Calculated properties

According to LDA, monolayer In2S3 in the α-In2Se3 structure (subjected to -4% biaxial strain, after structural optimization of a polar input geometry, tetracoordinate metal beneath hexacoordinate metal) (remark: not checked against measurements; another form is lower than the polar one) has an energy of the valence band top measured from the vacuum level above of -6.862 eV and an E_C − E_vac,top of -5.751 eV.
At the optB88-vdW on rev-vdW-DF2 geometries level, an ordered monolayer of the sulfonic acid C18H38O3S (R-SO3H → RSO3* + H*, R = octadecyl, H* on a surface anion) on bare Cu2O(111) (4.84 molecules per nm², 3 per cell) (remark: not checked against measurements; a non-stoichiometric surface may be more stable; not every molecule is bonded to the surface; protons moved, so the layer isn't quite the equation's product; includes a rearrangement of the surface) shows an average reaction energy per adsorbate (uncoated surface and gas as reference, negative = favourable) of -3.77 eV.
According to rev-vdW-DF2, CH2 adsorbed on Al/Ni-terminated NiAl(110) has a shortest C–Al bond length between adsorbate and surface of 1.98 Å, a shortest C–Ni bond length between adsorbate and surface of 2.03 Å and a d_max(C-H) within the adsorbate of 1.14 Å.
At the HISS level, interstitial O2 in an amorphous In–Ga–Zn oxide with atomic ratio In:Ga:Zn = 1:2:1 (Fermi energy at the conduction band edge, relative to gaseous O2) (remark: a learned potential made the glass; not checked against measurements, and a related check on crystals missed; without dispersion) shows a standard deviation of the formation energy across sites adjacent to voids in charge state 0 of 0.34 eV, a standard deviation of the formation energy across sites adjacent to voids in charge state -1 of 0.38 eV and a standard deviation of the formation energy across sites adjacent to voids in charge state -2 of 0.43 eV.
According to HSE06 on r2SCAN geometries, GaN (hexagonal, P63mc) with 6.25% Ge occupancy on the N site (2.7×10²¹ cm⁻³) (neutral dopants in a periodic supercell, undoped r2SCAN lattice parameters, without SOC) (remark: not checked against measurements) has a host-core-aligned shift of the conduction band minimum (CBM) with doping of 0.045 eV, a band-unfolding weight of the CBM state of 82 %, a proportion of the CBM wavefunction residing on Ge of 1.0 % and a difference in conduction band edge energy between spin channels (minority minus majority) of 0.024 eV.
According to HSE06, N on O's site in α-quartz GeO2 (P3121) (charge 0, spin 1/2, about C1 symmetry, nucleus: Ge with 3 O at 1.74 to 1.75 Å and 1 N at 1.82 Å, 1.82 Å from the atom with the most spin, mean of 2 alike) (remark: the isotropic part lacks core polarization) has an isotropic component of the germanium-73 hyperfine tensor of 22.6 MHz and a ⁷³Ge dipolar hyperfine constant T (A∥ = a_iso + 2T) of -0.55 MHz.
According to rev-vdW-DF2, CH3Cl adsorbate on PtSi(011) with Si termination, indexed with axes b < a < c has a shortest Cl–Si bond length between adsorbate and surface of 2.60 Å, a d_max(C-H) within the adsorbate of 1.10 Å and a length of the C–Cl bond in the adsorbed state of 1.81 Å.
At the rev-vdW-DF2 level, Sb substituting for one Ir atom at a depth of 3.5 Å in Si-terminated IrSi(011) (c > a > b cell setting) (remark: this method missed its lab check on pure metals; a whole plane shifted sideways, so it may depend on the slab's size; metastable, as a structure with a displaced host atom lies lower) shows a formation energy of substitutional Sb at the Ir site relative to SbH3(g) − 3/2 H2(g) and Ir(s) of 1.21 eV.
According to r2SCAN on PBEsol geometries, randomly located aluminum vacancy defects (V_Al) in Al4 Ca1 (I4/mmm, no. 139) (defect-to-lattice-site ratio 6.0:100, corresponding to 8% of the aluminum positions) (remark: the lattice partly rebuilt itself on relaxing; a cell changed shape, which a film might not allow) has an electronic density of states at the Fermi energy, N(E_F) of 0.29 states/(eV atom).
At the r2SCAN+rVV10 level, the reaction HfCl4 → HfCl3* + Cl* at a full inhibitor layer of (dimethylamino)trimethylsilane (bound by SiMe3(NMe2) → SiC5H14N* + ½ H2; 2.0 per nm²), less one molecule per cell, on Mo (110), bare (slab cell with a surface area of 1.54 nm²) (remark: not checked against measurements) shows a transition-state level, with the zero of energy at the separated reactants of -3.32 eV, a ΔE‡ (from the adsorbed state) of 0.11 eV, a change in transition-state energy due to the inhibitor (inhibited − uninhibited, most favorable site on each) of -0.13 eV and a ΔE, separated reactants → adsorbed products of -3.42 eV.
According to r²SCAN, an O atom (bonded to 2 Ga and 1 Zn; 3.73 Å from the defect) at interstitial H (charge -1; as a hydroxyl; nearest metals Ga at 2.2 Å, Zn at 2.4 Å, In at 2.7 Å, Ga at 2.8 Å and Zn at 2.9 Å) in low-density a-InGaZnO4 (ρ = 5.53 g/cm³) (remark: such values missed their lab check; a learned potential made the glass; metals trap two of the electrons, and in HSE06 such forms are almost never as stable as charge +1; includes a lasting rearrangement of the glass) has a C_Q (e²qQ/h) of ¹⁷O of 4.97 MHz and a η_Q of 0.42.
At the transition-state theory on r2SCAN+rVV10 (no better than guessing on published processes) level, the initial uptake of tricarbonyl(trimethylenemethane)ruthenium after the inhibitor 3-hexyne (100 Pa; a layer with a one-molecule gap in each cell wherever it stays) on native molybdenum oxide, modeled as amorphous MoO3 with 4.1 OH groups per nm², compared with amorphous SiO2 with 4.1 OH groups per nm² (at 10 Pa precursor) (remark: this method missed its lab check on sticking probabilities; first steps on ideal surfaces, not a film's selectivity; one patch of a glass that a learned potential made; the reference surface relaxed to a lower form; the slab has a lower form; this approach missed its lab check on selectivity; uptake on oxidised Mo is rough) shows a log₁₀(r(oxidised Mo)/r(SiO2)), T = 150 °C of 2.5.
At the DD-PBE0 level, interstitial H2 in an amorphous In–Ga–Zn oxide with atomic ratio In:Ga:Zn = 1:4:1 (remark: a learned potential made the glass; not checked against measurements) shows a standard deviation of the lowest single-hop H2 migration barrier over void-adjacent sites in charge state 0 of 0.54 eV and a standard deviation over void-adjacent sites of the lowest single-step barrier for H2 dissociation into a metal-bound H and a hydroxyl in charge state 0 of 0.33 eV.
At the r²SCAN level, an O atom (bonded to 2 In and 1 Ga; 3.96 Å from the defect) at an O vacancy holding one H (charge +1; as H on metal; the missing O was bonded to 2 In and 1 Ga; nearest metals Ga at 1.8 Å, In at 2.2 Å, In at 2.4 Å, Ga at 3.4 Å and Zn at 3.5 Å) in amorphous In-Ga-Zn oxide (In:Ga:Zn = 3:1:2) (remark: not checked against measurements; a learned potential made the glass; without the cell's charged background, about 0.2 eV higher per unit of positive charge; with the core hole its sign may differ) shows an O 1s binding energy shift without final-state effects, relative to the O average in the defect-free film of -0.21 eV and a change in the atom's initial-state O 1s binding energy on introducing the defect of -0.10 eV.
According to r²SCAN, Si3Ge (P-4m2) with P on 2.08% of the Ge sites (2.5×10²⁰ cm⁻³) (ordered alloy, periodic array of neutral dopants, at the undoped r2SCAN lattice, site symmetry -42m) (remark: not checked against measurements) has an average bond length around P of 2.352 Å, a shift of P away from its nominal lattice site of 0.00 Å and a mean undoped-host bond length at the substitution site of 2.396 Å.
At the PBEsol level, SrHfO3 with the perovskite structure ((001)-oriented film under -3% biaxial strain, space group I4/mcm, pseudocubic setting with a ≤ b) (remark: the same calculation in r2SCAN+rVV10 missed its lab check; its symmetry isn't settled; r2SCAN+rVV10 missed a lab check of how strain shifts anatase's soft mode) shows a polar soft-mode frequency ω_SM along a of 125 cm^-1, a soft phonon frequency for polarization along b of 125 cm^-1, a soft phonon frequency for polarization along c of 201 cm^-1, a relative contribution of the soft mode to the lattice dielectric constant along a of 0.33, a ratio of the soft-mode dielectric strength to the ionic permittivity along b of 0.33 and a c-axis soft-mode contribution normalized to the c-axis ionic dielectric constant of 0.93.
According to one-shot HSE06 on r2SCAN+rVV10 orbitals and geometries, a free-standing (11-20) film of 6 cation layers cut from α (corundum, R-3c) Al2O3 (indexed on a 4.8 × 4.8 × 13.0 Å cell, in-plane lattice relaxed, with areas as cut, bare) (remark: not checked against measurements) has a specific surface energy (mean of both faces) of 2.1 J m⁻² and an energy relative to the bulk α (corundum, R-3c) phase of 389.0 meV per cation.
At the HSE06 level, m-phase ZrO2 (P21/c), Y dopant at 6.25% of cation sites, O vacancies at 1.56% (charge-compensating) and 3.12% (uncompensated) of O sites (relaxed lattice parameters and positions (zero stress), one Zr30Y2O61 SQS, no configurational averaging) (remark: not checked against measurements) shows a mean static dielectric constant at fixed strain of 18.9, an ε_∞ (mean) of 4.76, a lowest principal static dielectric constant at constant strain of 16.4, a second-largest principal static permittivity at constant strain of 19.3 and a highest principal component of the static clamped-strain permittivity of 21.2.
At the r2SCAN+rVV10 level, a free-standing (111) film of 5 cation layers cut from monoclinic (P21/c) Hf0.5Zr0.5O2 (Hf and Zr in alternate planes, with 2 × (O replaced by 2 F) on each face per 49 Å² cell) (remark: not checked against measurements) shows a mean nearest-neighbor cation–anion distance in cation layer 1 from the face with higher E_vac of 2.098 Å, a mean nearest-neighbor cation–anion distance in cation layer 2 from the face with higher E_vac of 2.132 Å, a mean nearest-neighbor cation–anion distance in cation layer 3 from the face with higher E_vac of 2.135 Å, a mean nearest-neighbor cation–anion distance in cation layer 4 from the face with higher E_vac of 2.132 Å and a mean nearest-neighbor cation–anion distance in cation layer 5 from the face with higher E_vac of 2.097 Å.
According to PBEsol, Ru ad-cluster of 6 atoms on Cu(111) (before reaction with the surface) (remark: the same calculation in r2SCAN+rVV10 missed its lab check; its magnetic state differs between methods) has an energy of the heaped or upright form less the flat-lying form of 1.11 eV.
According to PBEsol, monoclinic P21/c ZrO2 with 3.12% cation-site Pb doping and 1.56% of O sites vacant for charge compensation (relaxed lattice parameters and positions (zero stress), one Zr31PbO63 SQS, no configurational averaging) (remark: not checked against measurements) has a relative energy with respect to the ferroelectric Pca2_1 phase of -38.0 meV per formula unit.
According to LAK on r2SCAN geometries, an O atom (bonded to 3 In and 1 Ga at 1.98 to 2.54 Å) in amorphous In-Ga oxide (In:Ga = 3:1) (defect-free, quenched sample 1) (remark: such values missed their lab check; a learned potential made the glass) has a C_Q (e²qQ/h) of ¹⁷O of 2.18 MHz.
According to ωB97X-D3(BJ), gaseous Si(CF3)3 (name: tris(trifluoromethyl)silicon) has a Si–C distance (center to ligand) of 1.944 Å and a θ(C–Si–C) of 108 degrees.
In the lab, SiC (3C, F-43m) shows a defect level above the valence band of 0.3 eV (for B, acceptor, shallow level) and a defect level above the valence band of 0.73 eV (for B, acceptor, deep level). At the r2SCAN with HSE06 band edges + a hydrogenic model with r2SCAN's band mass level, a substitutional B impurity at the Si site in 3C-silicon carbide (remark: this method missed its lab check) shows a charge-state transition level (0/−1) referenced to the VBM of 0.18 eV and a charge-state transition level (0/−1) under the CBM of 2.05 eV.
According to r²SCAN, a substrate-free layer, 0.18 nm thick, parallel to the (010) plane of dinickel silicide (Ni2Si) (Pnma, no. 62) (number of atomic layers N = 1) (remark: this method missed its lab check on elements' work functions; magnetic here, unlike the bulk, perhaps spuriously) has an electron work function of 5.19 eV.
According to r²SCAN, an O atom (bonded to 1 In and 2 Ga; to 1 In, 2 Ga and 1 Zn without the defect; 3.47 Å from the defect) at interstitial H (charge -1; as H on metal; nearest metals In at 1.8 Å, In at 2.0 Å, Ga at 2.8 Å, Zn at 3.3 Å and Zn at 3.4 Å) in a-InGaZnO (In:Ga:Zn = 4:2:3) (remark: such values missed their lab check; a learned potential made the glass; usually not the lowest form at this charge; includes a lasting rearrangement of the glass) has a C_Q (e²qQ/h) of ¹⁷O of -3.21 MHz and a η_Q of 0.35.
At the BEEF-vdW on rev-vdW-DF2 geometries level, an ordered monolayer of the thiol C11H22S (R-SH → RS* + H*, R = undec-10-enyl, H* on a surface anion) on clean monoclinic WO3(001) (1.84 molecules/nm², 1 per cell) (remark: this kind of calculation missed its lab check; such changes were mostly too negative; protons moved, so the layer isn't quite the equation's product) shows a ΔΦ (vacuum level shift, no band bending) of -1.14 eV.
At the LC-ωPBE-D3(BJ)/SMD//B3LYP-D4 with no outer waters level, the ligand-exchange equilibrium [Ge(OH)4] + C3H6O3 ⇌ [Ge(C3H4O3)(OH)2(H2O)] + H2O in water (ligand, in any protonation state: L-lactate) (remark: not checked against measurements, and ωB97M-V/SMD's mean absolute error on binding constants is 8.1 log units) shows a log10 equilibrium constant (25 °C) of -0.8.
At the r2SCAN+rVV10 level, an N atom (bonded to 2 C and Si, and to Ti of the surface) of intact adsorbed SiMe3(NMe2) on clean TiN(100) surface (θ = 0.86 nm⁻²) shows a d(N–C) of 1.48 Å, a d(N–Si) of 1.79 Å, a d(N–Ti_surf) of 2.53 Å and a perpendicular height above the outermost heavy atom of the adsorbate-free substrate of 2.5 Å.
At the scalar-relativistic LDA level, the isolated neutral N–Mn diatomic system (lowest-energy electronic solution found, vs. two non-interacting atoms) (remark: not checked against measurements) shows an interaction energy at a separation of 0.125 Å of 8670.8 eV, an interaction energy at a separation of 0.15 Å of 6317.3 eV, an interaction energy at a separation of 0.2 Å of 3618.7 eV, an interaction energy at a separation of 0.25 Å of 2230.9 eV, an interaction energy at a separation of 0.3 Å of 1464.8 eV and an interaction energy at a separation of 0.35 Å of 1014.1 eV.
At the LAK on r2SCAN geometries level, an H atom (neighbours Ga at 1.57 Å (which has 3 O); nearest O at 2.49 and 2.64 Å) at an O vacancy holding one H (charge 0; as H on metal; the missing O was bonded to 1 In and 2 Ga; nearest metals In at 2.0 Å, Zn at 2.2 Å, In at 3.1 Å, Ga at 3.2 Å and Ga at 3.2 Å) in amorphous In-Ga-Zn oxide (In:Ga:Zn = 2:3:1) (remark: a learned potential made the glass; this form is never the stable one in HSE06) shows a l = 0 component of the spin population in the atom's PAW augmentation sphere of 0.001 electrons.
At the r2SCAN+rVV10 level, TiO2 in the rutile structure with Sc on 2 of the Ti sites and 1 O site left vacant in 8 formula units (lowest-energy arrangement considered, (101) film with in-plane lattice parameters fixed to those of IrO2, SG P1, axes as in ideal rutile) (remark: not checked against measurements) shows a cell parameter a of 4.637 Å, a b lattice parameter of 4.477 Å, a c of 3.077 Å, a V_cell/Z of 31.87 Å^3 and a greatest deviation of any interaxial angle from 90° of 3.3 degrees.